{"formula": "orthorhombic B4 Co1 Cr6 Fe1", "sg": "Amm2", "case": "(001) plane strained biaxially by +1.6%", "xc": "DFT-r2SCAN", "longest distance from B to its first shell of neighbours [Å]": 2.196, "strain normal to the (001) plane [%]": -1.006}
{"formula": "tetragonal ordered AlP₀.₂As₀.₄Sb₀.₄", "sg": "I-4m2", "xc": "DFT-HSE06", "mean electron mass [m_e]": 0.22}
{"formula": "hexagonal Al1 Au1 B4", "sg": "P6/mmm", "case": "under 12 GPa", "xc": "DFT-HSE06", "calculated band gap [eV]": 0.0}
{"formula": "cubic ordered Ta₀.₇₅Nb₀.₂₅FeCoGa", "sg": "P-43m", "case": "under 2 GPa", "xc": "BEEF-vdW", "density of states within about 0.4 eV of the Fermi level [states/eV per atom]": 0.556, "spin polarisation near the Fermi level [%]": 64.63, "largest spin moment on one atom [μB]": 0.592}